DFT results

r²SCAN+rVV10 shifted to the HSE06 gap gives C15H18N2O4 in #2 a computed onset above band gap of 0.08 eV, an onset of direct absorption at 10 per μm of 2.80 eV, a direct absorption at 589 nm of 0.00 per μm and an efficiency of an ideal solar cell 0.5 μm thick by direct absorption of 6.6 %. r²SCAN+U shifted to the HSE06 gap predicts that Ca2AlMoO5 in #9 has a computed onset above band gap of 1.11 eV, an onset of direct absorption at 10 per μm of 3.87 eV, a direct absorption at 589 nm of 0.00 per μm and an efficiency of an ideal solar cell 0.5 μm thick by direct absorption of 2.0 %.